Simulation summary

Crystal, Space group, Case, Method, Remark, Result
"dissociative electron ionisation of an isolated Ta(O)H2 molecule into Ta(O)H⁺, atomic hydrogen and 2 outgoing electrons", -, -, PBE0-D3(BJ)//ωB97X-D3(BJ), not checked against measurements; a ground state's spin is unsure, thermochemical reaction threshold ΔE(0 K) 10.96 eV
gas-phase dissociation Hf(NMe2)3 → Hf(NMe2)2 + NMe2, -, -, B2GP-PLYP-D3(BJ)//ωB97X-D3(BJ), not checked against measurements, dissociation energy at 0 K 3.79 eV
HfB2, P6/mmm, Cu on Hf's site, RPBE on r2SCAN geometries, not checked against measurements; may not be converged with the cell's size, dissolution energy of Cu with elemental bulk Cu and Hf as reference states 4.52 eV
amorphous In-Ga-Zn-O (In:Ga:Zn = 5:1:6), -, O atom (of those within 4 Å) whose 1s level changes most at an O vacancy (charge 0), r2SCAN with half a core hole, such values missed their lab check; a learned potential made the glass; some sites may ionize in a larger cell; some sites include a lasting rearrangement of the glass, "shift in the centre of gravity of the O K-edge absorption with respect to the same atom in the absence of the defect, mean across 15 sites -0.05 eV; O K-edge absorption centroid shift relative to the same atom without the defect, minimum over 15 sites -0.41 eV; change in centroid energy of an atom's O K-edge absorption on introducing the defect, highest of 15 sites 0.29 eV; spread (1 s.d.) of the shift in the centre of gravity of the O K-edge absorption among 15 sites 0.19 eV"
free-standing 1T-PtS2 monolayer with Ni at the Pt site, -, -, rev-vdW-DF2, not checked against measurements, formation energy when neutral (from fcc Ni and fcc Pt) 0.45 eV
single Ag-for-Al substitution in the surface plane of IrAl(110) with mixed Al/Ir termination, -, -, rev-vdW-DF2, -, height h of Ag above the top atoms of the bare surface 0.38 angstrom; Ag displacement from the ideal lattice site 0.38 angstrom; nearest-neighbor Ag–Ir distance 2.76 angstrom; nearest-neighbor Ag–Al distance 2.97 angstrom; Bader charge on Ag 0.00 e; maximum relaxation distance of any host atom 0.09 angstrom
regular Si-Si bond near the SiO2/Si(001) interface (model 3), -, "1.6 Å into the Si from interface 1, at a site bonded to 1 O + 3 Si, Fermi level at the VBM of Si", HSE, one site in one model; not checked against measurements, formation energy of the +2 charge state from the as-built neutral site 1.11 eV; formation energy of the +1 charge state from the as-built neutral site 1.00 eV; formation energy of the 0 charge state from the as-built neutral site 0.00 eV
gaseous InCpMe2, -, name: (cyclopentadienyl)dimethylindium, r2SCAN-D4//ωB97X-D3(BJ), not checked against measurements, ionization energy without geometry relaxation 7.78 eV; adiabatic IP 7.33 eV; adiabatic EA (anion rearranges during geometry optimization) 0.65 eV; vertical detachment energy of the rearranged negative ion 1.50 eV